DFT results

With r²SCAN+D3(BJ), we obtain for SrZn₂Ge₂ (space group I4/mmm) (0.5 GPa) a density of states within about 0.2 eV of the Fermi energy of 0.176 states/eV per atom.
With MACE-MPA-0 (machine-learned potential), we obtain for Ba₂ZrSnO₆ (space group P4/mmm) an elastic modulus C44 of 77.30 GPa.
With SevenNet-0 (machine-learned potential), we obtain for Hf₂Ti₃MoN₆ (space group Cm) (remark: without LO-TO splitting) an ω_max(Γ) of 578 cm⁻¹.
Calculations on 14H-SiC (space group P3m1) with DFT-PBE yield a computed bandgap of 1.80 eV. In the lab, SiC (α (mainly 6H), P63mc) shows a band gap of 2.86 eV (298 K).
With GFN1-xTB (tight binding), we obtain for SnSi3 (space group P3m1) (-1.6% uniaxial strain along [11-20]) a frequency of the lowest Γ-point optical mode (negative values denote imaginary frequencies) of 53.75 cm⁻¹.
With DFT-PBE, we obtain for wurtzite ZnS (space group P63mc) (-1.5% biaxial strain in the (0001) plane, other dimensions held) a computed lowest direct bandgap of 2.164 eV. In experiments on unstrained ZnS (2H, P63mc), the band gap is 3.91 eV (2 K, gap at Gamma).
Calculations on RhCo₂Ni (space group Pmm2) with DFT-PBE yield a cell length a of 2.596 Å, a b-axis length of 4.135 Å, a length of lattice vector c of 4.424 Å, a density of 9.774 g/cc, a mean nearest-neighbor separation of 2.518 Å and a d_min(Co–first shell) of 2.495 Å.
Calculations on MnNi₂Si (space group Fm-3m) with DFT-PBE yield a net magnetic moment μ of 0.96 μB per atom.
Calculations on K₂Ni₃Se₄O₁₂ (space group C2/m) with PBE+U yield a V/N of 15.6 Å³ per atom.
Calculations on Li₄CoZnIn₂ (space group R3m) ((10-10) biaxial strain, ε = -1.6%) with CHGNet 0.3.0 (machine-learned potential) yield a V/N of 15.5 Å³ per atom.
With DFT (LDA), we obtain for GeGa₂S₄ (space group I-4m2) a density of states within about 0.2 eV of the Fermi energy of 0.232 states/eV per atom.
With DFT-PBE, we obtain for WRhCd₂ (space group Fm-3m) a formation energy of 0.74 eV atom⁻¹.
Calculations on Na₂NbBiO₆ (space group R3) with DFT (LDA) (remark: doubtful) yield a mh* (harmonic average over directions) of 2.959 mₑ.
With DFT (LDA), we obtain for CrNbTe₄ (space group P2/m) a density of states within about 0.2 eV of the Fermi energy of 0.524 states/eV per atom, a spin polarization near EF of -3.75 % and a maximum local spin moment of 2.430 μ_B.
Calculations on Si2Sb2O (space group Cmc21) with HSE06@PBE (remark: doubtful: the step to a band edge, which was taken from another method's bands, may not hold here) yield a computed lowest direct bandgap of 0.674 eV.
Calculations on ReMoO₆ (space group P4/mmm) ((001) biaxial strain, ε = -1%) with PET-MAD-S 1.6 (machine-learned potential) yield a V/N of 13.1 Å³ per atom.
With PET-OMAD-S (machine-learned potential), we obtain for ordered Hf₀.₅Ti₀.₅N (space group P4/mmm) a frequency of the lowest Γ-point optical mode (negative values denote imaginary frequencies) of 206.6 cm⁻¹.
With DFT-PBE, we obtain for ordered Sr₀.₅Ca₀.₅HfO₃ (space group P4/mmm) (remark: doubtful: it includes the strain energy of another functional's geometry) a formation energy of -3.37 eV atom⁻¹.
Calculations on MgZn₂O₃ (space group Cm) (-2% strain applied along the [010] axis) with rigid-ion Morse (force field) yield a V/N of 11.7 Å³ per atom.
Calculations on ZrTe₂ (space group P6₃/mmc) with r²SCAN+rVV10 (remark: doubtful: it includes the strain energy of another functional's geometry) yield a ΔE vs. 1T structure of 108.8 meV per atom.
With DFT-PBEsol, we obtain for In₄NPAs₂ (space group P-42m) (1 GPa) a V/N of 23.5 Å³ per atom.
With rev-vdW-DF2, we obtain for ordered SnS₀.₅Se₀.₅ (space group Amm2) a V/N of 25.5 Å³ per atom.
With PET-OMat-S (machine-learned potential), we obtain for TiMoN₂ (space group P-6) a frequency of the lowest Γ-point optical mode (negative values denote imaginary frequencies) of 161.9 cm⁻¹.
Calculations on an ultrathin sheet of GaSe with DFT-PBE yield a computed bandgap of 1.81 eV.